DFT results

Crystal & Symmetry & Case & Functional & Remark & Result \\
\hline
SF$_6$/hydroxylated m-ZrO$_2$($\bar{1}$11), bridging OH density 4.5 nm⁻² & - & coverage 0.75 × 10¹⁴ cm⁻², molecular state & ωB97M-V//r2SCAN+rVV10 & not checked against measurements & energy of adsorption, negative when adsorption is favorable -0.42 eV \\
hydroxylated (0001) surface of α-Al$_2$O$_3$ with a bridging OH density of 15.3 nm⁻² & - & reaction O-H* + O-AlMe2* → (O)2AlMe* + CH4 (later ligand exchange; following O-H* + AlMe3 → O-AlMe2* + CH4; the grafted Al is bonded to one O and one OH of the surface), 1.37 nm² simulation cell & HSE06-D3(BJ)//r2SCAN+rVV10 & r2SCAN+rVV10 missed its lab check on barriers & activation energy 0.80 eV; reverse barrier from the adsorbed products 1.98 eV \\
baddeleyite-type hafnium oxide & - & N in an interstitial position (N$_{i}$), charge +2, spin 1/2, about C1 symmetry, nucleus: O with 1 N at 1.36 Å and 3 Hf at 2.24 to 2.42 Å, 1.36 Å from the atom with the most spin & PBEsol on HSE06 geometries & - & isotropic ¹⁷O hyperfine constant A$_{iso}$ -6.51 MHz; ¹⁷O anisotropic hfi parameter (A∥ − a)/2 -22.0 MHz; quadrupolar coupling constant χ of oxygen-17 -11.0 MHz; atomic spin population (Voronoi partitioning) 0.123 electrons \\
underdense amorphous InGaZnO$_4$ of density 5.53 g/cm³ & - & O atom (bonded to 2 In and 1 Zn; 3.15 Å from the defect) at an O vacancy (charge +2; the missing O was bonded to 3 In and 1 Ga; nearest metals In at 1.7 Å, Ga at 2.5 Å, In at 2.5 Å, In at 2.6 Å and Zn at 3.0 Å) & r²SCAN & such values missed their lab check; a learned potential made the glass; includes a lasting rearrangement of the glass & nuclear quadrupole coupling constant C_Q of ¹⁷O 3.69 MHz; electric field gradient asymmetry parameter 0.37 \\
cation-anion co-doped ZrO$_2$ (Sc on 12.5% of metal sites, F on 6.25% of anion sites) in the antipolar orthorhombic Pbca phase & - & no applied stress, one SQS realization with cell contents Zr$_{28}$Sc$_4$O$_{60}$F$_4$ & HSE06 on r2SCAN+rVV10 geometries & not checked against measurements & energy above the polar orthorhombic phase (Pca2_1) -4.8 meV per formula unit \\
Ge(100)-2×1 with both atoms of every dimer capped by a single H & - & reaction Ge-H* + ZnEt2 → Ge-ZnEt* + C2H6 (ligand exchange on a hydrogen-ended surface), 1.28 nm² simulation cell & r2SCAN+rVV10 & - & difference in zero-point energy between the transition state and the adsorbed state -0.03 eV; difference in zero-point energy between the transition state and the separated reactants -0.03 eV; zero-point energy correction to the adsorption energy before reaction 0.00 eV; zero-point energy correction to the reaction energy from the separated reactants to the separated products 0.09 eV \\
Li adatom on freestanding 1T-PtSe$_2$ (monolayer) with an isolated Pt vacancy & - & at its adsorption site for approach from above & r2SCAN+rVV10 & this method missed its lab check & height relative to the layer mid-plane (negative below) 2.66 Å \\
amorphous oxide of Ga and Zn in the atomic ratio 5:1 & - & Ga atom (neighbours O at 1.87, 1.89, 1.89 and 1.96 Å; H at 1.74 Å; nearest metal Ga at 2.87 Å; 1.74 Å from the defect) at an O vacancy holding one H (charge 0; as H on metal; the missing O was bonded to 3 Ga; nearest metals Ga at 1.6 Å, Ga at 1.8 Å, Ga at 2.3 Å, Ga at 3.4 Å and Ga at 3.5 Å) & r²SCAN & a learned potential made the glass; this form is never the stable one in HSE06 & spin-up minus spin-down s-electron count in the atomic PAW sphere 0.011 electrons; on-site p spin magnetisation within the PAW radius 0.012 electrons; d contribution to the atomic spin moment inside the PAW sphere 0.006 electrons \\
4H-silicon carbide & P6$_3$mc & H in an interstitial position next to H in an interstitial position (H$_{i}$–H$_{i}$), total magnetic moment 1 μB for q = -1 and 0 μB for q = -2 & DD-r2SCAN & one charge is never the lowest (negative U); the pair isn't bound at some charges; the carrier changes its orbital on the way; such barriers missed their lab check, and real ones can be far lower & electron capture barrier E$_b$ (classical, CCD, initial charge state q = -1) 0.36 eV; Marcus barrier height for electron trapping at the defect with charge -1 0.45 eV; hole capture barrier from Marcus theory (initial charge state -2) 0.35 eV \\
Mo–O bond cleavage in MoO$_2$(OH)-OMoO$_2$OH (MoO$_3$ cluster model) by two HF molecules in aqueous solution & - & pathway with the new ligand coordinating to the metal first, 3 additional explicit waters, preformed etchant complex at 1 mol/L & LC-ωPBE-D3(BJ)/SMD//B3LYP-D4 & this method missed its lab check; includes the metal's uptake of water; the metal may hold too few waters; forms with a further bridge, which can be much lower, were left out & Gibbs free energy of the third intermediate (bond intact, new non-water ligand on the metal) relative to the separated reactants at 25 °C -19.6 kJ mol⁻¹; relative Gibbs energy of the post-reaction complex (25 °C, separated reactants as zero) 6.1 kJ mol⁻¹ \\
pristine CoSi$_2$(111) terminated by a complete Si–Co–Si triple layer & - & N atom (bonded to 2 H and N, and to Si of the surface) of intact adsorbed N2H4, surface concentration Γ = 0.91 nm⁻² & r2SCAN+rVV10 & - & N-H bond distance 1.02 Å; N-N bond distance 1.46 Å; nitrogen–silicon bond distance to the surface 1.93 Å; vertical distance above the highest heavy atom of the adsorbate-free surface 1.8 Å \\
CH adlayer on Si-terminated TiSi$_2$ (C54) (111) & - & periodic surface cell of 1.36 square nanometres & RPBE//rev-vdW-DF2 & not checked against measurements & average formation energy per adsorbate at a coverage of 0.7 nm⁻², relative to gas-phase CH$_4$ and H$_2$ 1.54 eV; average formation energy per adsorbate at a coverage of 2.2 nm⁻², relative to gas-phase CH$_4$ and H$_2$ 1.48 eV; average formation energy per adsorbate at a coverage of 4.4 nm⁻², relative to gas-phase CH$_4$ and H$_2$ 1.45 eV \\